First-principles data

With DFT-r2SCAN, we obtain for Zn2Fe5V3 (space group No. 99) a largest atomic moment of 2.85 μB, a magnetisation of 0.58 T and a size of the spin polarisation at Fermi level of 17 %.

Calculations on FeZnBaF7 (space group No. 14) with r2SCAN+U (remark: the magnetic order is undecided) yield a largest atomic moment of 4.04 μB, a magnetisation of 0.00 T and a lead of parallel spins over the best other order of -1 meV per magnetic atom.

Calculations on W3Fe4MnO16 (space group No. 5) with r2SCAN+U yield a largest atomic moment of 4.09 μB, a magnetisation of 0.00 T and a lead of parallel spins over the best other order of -98 meV per magnetic atom.

Calculations on SrCuMn2O5 (space group Pnma) with r2SCAN+U yield a largest atomic moment of 3.30 μB, a magnetisation of 0.78 T and a lead of parallel spins over the best other order of -52 meV per magnetic atom.

Calculations on ZrCr2NiO6 (space group No. 73) with r2SCAN+U yield a largest atomic moment of 2.46 μB, a magnetisation of 0.43 T and a lead of parallel spins over the best other order of -28 meV per magnetic atom.

With r2SCAN+rVV10, we obtain for Zn2CrS4 (space group P1) (remark: the magnetic order is undecided) a largest atomic moment of 2.79 μB, a magnetisation of 0.26 T, a size of the spin polarisation at Fermi level of 100 % and a lead of parallel spins over the best other order of 0.0 meV per magnetic atom.

With DFT-r2SCAN, we obtain for Ga4CuCo2 (space group No. 123) a largest atomic moment of 0.82 μB, a magnetisation of 0.00 T, a size of the spin polarisation at Fermi level of 0.00 % and a lead of parallel spins over the best other order of -13 meV per magnetic atom.

With DFT-r2SCAN, we obtain for Mg2ScSi2 (space group No. 194) a largest atomic moment of 0.08 μB, a magnetisation of 0.00 T and a size of the spin polarisation at Fermi level of 0.00 %.

With r2SCAN+U, we obtain for MoMn2O6 (space group No. 136) a largest atomic moment of 3.34 μB, a magnetisation of 0.00 T and a lead of parallel spins over the best other order of -9 meV per magnetic atom.

Calculations on Ni4AgO5 (space group No. 12) with r2SCAN+U yield a largest atomic moment of 1.66 μB, a magnetisation of 0.00 T and a lead of parallel spins over the best other order of -66 meV per magnetic atom.

With r2SCAN+rVV10, we obtain for NiFe2Se3 (space group R-3c) a largest atomic moment of 3.30 μB, a magnetisation of 0.00 T, a size of the spin polarisation at Fermi level of 0.00 % and a lead of parallel spins over the best other order of -38 meV per magnetic atom.

Calculations on VSn2O5 (space group No. 15) with r2SCAN+U+rVV10 yield a largest atomic moment of 1.50 μB, a magnetisation of 0.00 T and a lead of parallel spins over the best other order of -3 meV per magnetic atom.